First-principles data

We ran MACE-MPA-0 (machine-learned potential) on CuMn7C2 (P4/mmm) and found that its formation energy is 0.07 eV per atom.
We ran MACE-MPA-0 (machine-learned potential) on VTaSi2 (No. 25) (remark: doubtful: it relaxed to a cell whose proportions differ from the given one's by over 8%) and found that its formation energy is -0.31 eV per atom.